{"formula": "trigonal ZrSSe", "sg": "P3m1", "case": "N_Se center (site 5 of 5), 1-in-15 replacement", "xc": "HSE06+D3(BJ)", "theoretical gap between filled and empty levels [eV]": 0.000}
{"formula": "trigonal PtHfS2Se2", "sg": "P-3m1", "case": "neutral Hf_Pt center, simulation box of 24 atoms", "xc": "evGW0@r²SCAN", "theoretical widest gap near the Fermi level [eV]": 1.179, "theoretical gap between filled and empty levels [eV]": 1.179}
{"formula": "hexagonal PtIrMg4Si2", "sg": "P-6m2", "xc": "HSE06 hybrid DFT", "theoretical band gap [eV]": 0.00}
{"formula": "(11-20)-oriented rhombohedral BeCs4P2 surface", "sg": "R-3m", "case": "6.0 Å thick film", "xc": "r²SCAN+SOC", "electron affinity [eV]": 0.76}
{"formula": "RuCo4Ni", "sg": "Amm2", "case": "(110) surface, 5.3 Å film", "xc": "WC", "density of states within about 0.2 eV of the Fermi level [states/eV per atom]": 1.553, "spin polarisation near the Fermi level [%]": -37.41, "largest spin moment on one atom [μB]": 1.964}
{"formula": "triclinic FeCuBr3I", "sg": "P1", "case": "Se_Br center (site 2 of 3), 1-in-12 replacement", "xc": "DFT (PBEsol)", "remark": "doubtful", "substitution energy [eV]": 1.40}
{"formula": "(010)-oriented monoclinic RbFrO4 surface", "sg": "C2/m", "case": "4.3 Å thick film", "xc": "DFT (PBEsol)", "work function [eV]": 3.52}
{"formula": "(11-20)-oriented rhombohedral ordered In0.25Al0.75N surface", "sg": "R3m", "case": "4.8 Å thick film", "xc": "HSE06 hybrid DFT", "surface energy [J/m²]": 1.98}
{"formula": "Ag4Pd2InSb", "sg": "Immm", "xc": "r2SCAN meta-GGA", "remark": "doubtful: the cell and its end members may not have kept one structure", "energy of mixing from Ag6InSb and Pd6InSb in the I4/mmm structure [meV/atom]": -32.98}
{"formula": "monoclinic Zn6BeS4Te3", "sg": "Cm", "xc": "DFT-LDA", "theoretical widest gap near the Fermi level [eV]": 0.897, "theoretical gap between filled and empty levels [eV]": 0.897}
{"formula": "PtPdNi3", "sg": "C2/m", "case": "Co substituting for Pd, 1 in 6", "xc": "PET-OMat-S (machine-learned potential)", "substitution energy [eV]": 0.06}
{"formula": "tetragonal MgSO4 (magnesium sulfate)", "sg": "I4_1/amd", "case": "(110) surface plane, 4.7 Å thick film", "xc": "HISS", "theoretical smallest direct gap [eV]": 7.903}